Task: estimate the PBEsol result for a Ga_Si center in monoclinic GeSiC in C2/m (doped with 8.33% gallium).
Answer: N(E) within ~0.4 eV of EF 0.100 states/eV per atom

Q: What does r²SCAN give for hexagonal Rh3Al in P6_3/mmc?
A: The N(E) within ~0.4 eV of EF is 0.835 states/eV per atom.

Task: estimate the PBE result for Pd (remark: doubtful).
Answer: N(E) within ~0.4 eV of EF 1.642 states/eV per atom

Task: estimate the LAK result for WGeSi in Cm.
Answer: N(E) within ~0.4 eV of EF 0.127 states/eV per atom